DFT results

[r2SCAN] AlPd₄Si (Pnma): crystal elongation from the Wulff construction = 1.02, Wulff shape flatness = 1.011, largest {hkl} Wulff area fraction = 29 %, surface energy weighted by Wulff facet area fractions = 1.55 J/m2, formation energy ΔEf for a 5 nm crystallite = -0.546 eV/atom, sphericity of the Wulff shape = 0.96
[r²SCAN+rVV10] Cr₁₂P₇ (P6̄), spin polarisation off: formation energy per atom = -0.26 eV/atom
[r2SCAN] C₄MnSc₃ (Immm): formation energy per atom = -0.55 eV/atom
[r²SCAN+rVV10] Bi₃GeS₆ (R3̄): mean atomic volume = 25.6 Å³/atom